Simulation summary

Crystal, Space group, System, Theory, Surface energy γ [J/m²]
trigonal Hf3IrPtCuInSnSb (11-20) surface, No. 156, -, DFT (r2SCAN), 1.9
monoclinic LuThSi2 (221) surface, No. 15, -, DFT (r2SCAN), 1.1
Y2Au, Pnma, (010) surface, DFT (r2SCAN), 1.2
trigonal ordered AlAs0.5P0.5 (01-13) surface, No. 156, -, DFT (r2SCAN), 1.0
monoclinic La7Sc8ThO24 (011) surface, No. 6, -, DFT (r2SCAN), 1.2
Ba8Hf3Sb4O24, Pm-3m, (100) surface, DFT (r2SCAN), 1.1
orthorhombic Hf5As4 (100) surface, No. 64, -, DFT (r2SCAN), 1.1
Be3B13N15, R3m, (11-20) surface, DFT (r2SCAN), 2.4
orthorhombic Ac3AgS2 (131) surface, No. 63, -, r²SCAN+rVV10, 0.9
rhombohedral LiSbS2 (10-11) surface, No. 148, -, r²SCAN+D4, 0.3
rhombohedral LiTbSe2 (0001) surface, No. 166, -, DFT (r2SCAN), 0.3
GdBi15Te15Se16S, P1, (1-10) surface, r²SCAN+rVV10, 0.4
trigonal BeSi2C2 (0001) surface, No. 156, -, DFT (r2SCAN), 2.4
tetragonal Pt3Sb (001) surface, No. 139, -, DFT (r2SCAN), 1.1
rhombohedral ScZrAs2 (10-14) surface, No. 166, -, DFT (r2SCAN), 0.7
triclinic Be8Ge8BiP15 (001) surface, No. 1, -, DFT (r2SCAN), 0.9
Ag15CuCd8Ge8Se32, P1, (01-1) surface, DFT (r2SCAN), 0.3
monoclinic Rh2SnAs (010) surface, No. 14, -, r²SCAN+rVV10, 1.5
Cu11As, P-3m1, (0001) surface, DFT (r2SCAN), 1.1
triclinic Sc7HfW11SbO48 (001) surface, No. 1, -, DFT (r2SCAN), 0.7
hexagonal HfSe (0001) surface, No. 187, -, DFT (r2SCAN), 1.5
YAl3N4, Cm, (11-1) surface, r²SCAN+rVV10, 1.6
orthorhombic La2RhTaO7 (011) surface, No. 74, -, DFT (r2SCAN), 1.3
monoclinic NaBiS2 (22-3) surface, No. 15, -, DFT (r2SCAN), 0.3